Calculations on Sr2Au3InAl4 (P-4m2) with DFT-r2SCAN yield a number of electrons in occupied 5d states per Au atom of 9.6, an occupied Au 5d band center relative to the Fermi level of -5.31 eV, a number of electrons in occupied 5s states per In atom of 1.1, an occupied In 5s band center relative to the Fermi level of -6.16 eV, a number of electrons in occupied 5p states per In atom of 2.5 and an occupied In 5p band center relative to the Fermi level of -3.21 eV.
With r2SCAN+rVV10 shifted to the HSE06 gap, we obtain for Tl2CuPa2S6 (C2/m) a calculated onset–gap separation (E_onset − E_gap) of 0.00 eV, an absorption threshold for vertical transitions at α = 10 μm⁻¹ of 1.06 eV, an absorption coefficient at 589 nm from direct transitions of 2.8 per μm and a η_max of an ideal 0.5 μm thick solar cell (direct transitions only) of 29.7 %.
Calculations on WRu3 (I4/mmm) with DFT-r2SCAN yield an average volume per atom of 14.1 Å3/atom.
Calculations on MnNiCu2 (I4/mmm) with DFT-r2SCAN yield an imaginary part of the interband dielectric function at 3 eV of 15 and an imaginary part of the interband dielectric function at 5 eV of 7.3.